Q: What does vdW-DF give for the point defect La_Ba in Ba3Pt4Sn4 (space group I-42m) (substituted fraction x = 1/9)?
A: The density of states within about 0.4 eV of the Fermi level is 0.616 states/eV per atom.